Simulation summary

monoclinic HfO2, F at an interstitial site (F_i), net spin 1 μB at charge 0 and 0 μB at charge -1, in a metastable form at charge -1; HISS (remark: the host also self-traps holes; from an extrapolated curve; such barriers missed their lab check, and real ones can be far lower); classical thermal barrier for hole capture from the 1D configuration-coordinate model, starting charge state -1 0.05 eV
α-GaN, Ag substituting for Ga (Ag_Ga), net spin 1 μB at charge -1 and 0 μB at charge -2, in a metastable form at charge -1; HSE06 (remark: the carrier changes its orbital on the way; such barriers missed their lab check, and real ones can be far lower); classical barrier for electron capture at charge state -1 (configuration-coordinate diagram) 0.39 eV; non-radiative electron-capture barrier by Marcus theory, starting from charge state -1 0.45 eV; Marcus barrier for hole capture in charge state -2 1.08 eV
rutile SnO2 (No. 136), W substituting for Sn (W_Sn), net spin 0 μB at charge +2 and 1 μB at charge +1; HISS (remark: such barriers missed their lab check, and real ones can be far lower); classical barrier for electron capture at charge state +2 (configuration-coordinate diagram) 0.10 eV; non-radiative electron-capture barrier by Marcus theory, starting from charge state +2 0.10 eV; classical thermal barrier for hole capture from the 1D configuration-coordinate model, starting charge state +1 0.59 eV; Marcus barrier for hole capture in charge state +1 0.54 eV
β-Ga2O3 (No. 12), Ni substituting for Ga (Ni_Ga), on the Ga site with 6 O neighbours at a mean 2.00 Å, net spin 0 μB at charge +1 and 1 μB at charge 0; HSE06 (remark: from an extrapolated curve; such barriers missed their lab check, and real ones can be far lower); classical barrier for electron capture at charge state +1 (configuration-coordinate diagram) 1.41 eV